First-principles data

Compound & Case & Method & Remark & Result \\
\hline
acid–base equilibrium [Co(C$_{6}$H$_{5}$N$_{3}$)(H$_{2}$O)$_{5}$]³⁺ ⇌ H⁺ + [Co(C$_{6}$H$_{5}$N$_{3}$)(OH)(H$_{2}$O)$_{4}$]²⁺ in aqueous medium & ligand, in any protonation state: benzotriazole & PBE0-D3(BJ)/SMD//B3LYP-D4 with no outer waters and a literature proton hydration energy & the same calculation in ωB97M-V/SMD missed its lab check; the method's mean absolute error on like measurements is 4.1 log units & pKa value at 25 °C -2.3 \\
α-cristobalite SiO2(101) with 4.9 single silanols per nm² & reaction O-Co(C5H5)* + MeOH → O-Co(OMe)* + CpH (co-reactant's ligand exchange; following O-H* + CoCp2 → O-Co(C5H5)* + CpH; the grafted Co is bonded to one O and one OH of the surface), 1.63 nm² cell & transition-state theory on HSE06-D3(BJ)//r2SCAN+rVV10 & r2SCAN+rVV10 missed its lab check on barriers; a spin crossing wasn't calculated; its electronic state is in doubt; the products lie above the transition state; the reference surface isn't in its lowest form; the reference surface relaxed to a lower form & common logarithm of the rate constant in s⁻¹ for the adsorbed reactant to cross the barrier at 100 °C 5.6; common logarithm of the rate constant in s⁻¹ for the adsorbed reactant to cross the barrier at 200 °C 7.1; common logarithm of the rate constant in s⁻¹ for the adsorbed reactant to cross the barrier at 300 °C 8.1; common logarithm of the rate constant in s⁻¹ for the adsorbed reactant to cross the barrier at 400 °C 8.8 \\